[B3LYP-D4/C-PCM with no outer waters] [Fe(C3H7NO2)(OH)(H2O)4]2+ cation in aqueous media, octahedral, sextet, ligand bound by 1 carboxyl O, protonated at amine N; ligand, in any protonation state: β-alaninate: Fe–O(carboxyl) distance = 2.042 Å, iron–hydroxide bond length = 1.840 Å, distance from Fe to the nearest coordinated water oxygen = 2.076 Å, longest Fe–OH2 bond length = 2.131 Å